Simulation summary

InGaZnO<sub>4</sub> in a low-density amorphous state at 5.24 g/cm³, Zn atom (bonded to 3 O; to 4 O without the defect; 3.29 Å from the defect) at interstitial H (charge -1; as H on metal; nearest metals In at 1.9 Å, In at 2.1 Å, Ga at 3.1 Å, Zn at 3.3 Å and Zn at 3.5 Å) by LAK on r²SCAN geometries (remark: such values missed their lab check; a learned potential made the glass; usually not the lowest form at this charge) -> C_Q (e²qQ/h) of ⁶⁷Zn 47.2 MHz